B3-type Zn₀.₆₇Mg₀.₃₃O:Sc with cation-site occupancies of 12.5% Sc and 6.25% compensating vacancies, 0 GPa, Zn₂₃Mg₁₆Sc₆O₄₈ quasirandom supercell, single configuration by r2SCAN+rVV10 -> effective coordination number of Zn 3.9, mean bond distance of Zn to its bonded neighbours 1.969 angstrom, effective coordination number of Mg 4.0, mean bond distance of Mg to its bonded neighbours 1.962 angstrom, effective coordination number of Sc 4.1, mean bond distance of Sc to its bonded neighbours 1.999 angstrom